Calculated properties

Compound	Space group	System	Functional	D(E) averaged from about 0.4 eV below to about 0.4 eV above E$_{F}$ [states/eV per atom]
AlCLaY$_{2}$	No. 123	neutral carbon vacancy, 40-atom simulation cell	HSE	0.303
Mg$_{2}$PtSr	No. 160	platinum-site gold, 1 out of 8	HSE	0.487
Au$_{2}$InSr	No. 166	indium-site magnesium, 1 out of 8	r²SCAN	0.448
WMoCrC3	P-6	Ni substituting for Cr, 1 in 6	optB86b-vdW	0.368